Computed values

| Formula | Symmetry | Functional | Hyperbolic bandwidth [eV] | avg. Im ε_inter for λ from 800 to 2500 nm |
|---|---|---|---|---|
| tetragonal Y₂Rh₃CuSi₄ | P4̄m2 | r2SCAN | 0.00 | 43 |
| TaVP | Pnma | r2SCAN | 0.00 | 45 |